DFT results

[LAK ΔSCF on r²SCAN geometries] non-crystalline InGaZnO4, Ga atom (neighbours O at 1.88, 1.90, 1.96 and 2.00 Å; H at 1.68 Å; nearest metal In at 2.95 Å; 1.68 Å from the defect) at an O vacancy holding two H (charge +2; as one H on metal and a hydroxyl; the missing O was bonded to 2 In, 1 Ga and 1 Zn; nearest metals Ga at 2.0 Å, In at 2.2 Å, Zn at 2.5 Å, In at 2.5 Å and Zn at 3.2 Å) (remark: not checked against measurements; a learned potential made the glass; without the cell's charged background, about 0.2 eV higher per unit of positive charge): gallium 2p core-level binding energy minus its mean value in the film without defects = 0.13 eV